Computed values

Compound, Symmetry, Method, Remark, Calculated band gap [eV], measured
Dy2MgS4, Fd-3m, HSE06 hybrid DFT, 4f levels left out, 2.7, Dy2MgS4 (monoclinic): band gap 2.38 eV (single crystal)
TbMgPb, I4/mmm, HSE06 hybrid DFT, 4f levels left out, 0.0, -
V2NiSb2, P-6m2, r2SCAN meta-GGA, -, 0.0, -
YIF8, P-1, r²SCAN+rVV10, -, 5.1, -
AlV14N15, R3m, r2SCAN meta-GGA, -, 0.0, -
CoAlS3, Pnma, HSE06 hybrid DFT, -, 2.4, -
Li3Fe2(P2O7)2, P1, HSE06 hybrid DFT, -, 1.4, -
Cs2NiO3, Pbcm, r2SCAN meta-GGA, -, 0.9, -
KSbN2, I-42d, r²SCAN+rVV10, -, 2.1, -
GaHfF7, Cmme, r²SCAN+rVV10, -, 7.0, -
Mg2Fe2Se5, C2, r²SCAN+rVV10, -, 0.6, -
Gd2NF3, Ibam, r2SCAN meta-GGA, -, 3.1, -